DFT results

[rev-vdW-DF2] CdO₄Sn₃ in C2/m, monoclinic: E_form = -1.2 eV atom⁻¹
[r2SCAN] Al2BAs3 in P3m1: mean atomic volume = 20 Å³ per atom
[mBJ] CdS₃Zn₂ in P3m1, trigonal, -1.6% biaxial strain in the (0001) plane: directional harmonic mean hole mass ⟨1/mh*⟩⁻¹ = 0.788 m₀
[PET-OMAD-S+D3(BJ) (machine-learned potential)] Al₆InN₈Sc in R3̄m, rhombohedral, -1% biaxial strain in the (0001) plane: mean atomic volume = 9 Å³ per atom